Calculated properties

DFT (r2SCAN) gives a pair made of a nitrogen interstitial defect and tin incorporated on the hafnium sublattice in monoclinic HfO2 (charge +1) a net atomic charge from Bader analysis for one O atom 2.9 Å from the center of the defect of -0.95 e, an average Bader charge of 2 O atoms 3.0 Å from the defect center of -1.34 e, a net atomic charge from Bader analysis for one O atom 3.1 Å from the center of the defect of -1.34 e, a net atomic charge from Bader analysis for one O atom 3.2 Å from the center of the defect of -1.34 e, a net atomic charge from Bader analysis for one O atom 3.4 Å from the center of the defect of -1.28 e and a net atomic charge from Bader analysis for one O atom 3.5 Å from the center of the defect of -1.33 e.